First-principles data

tetragonal Ga$_{3}$AlRh$_{8}$Fe$_{2}$Ag$_{2}$ (I4/mmm) / MS1 (remark: doubtful: it includes the strain energy of another functional's geometry) / ΔH$_{mix}$ relative to AgFeRh$_{4}$Al$_{2}$ (P4/mmm) and AgFeRh$_{4}$Ga$_{2}$ (P4/mmm) -3.282 meV atom⁻¹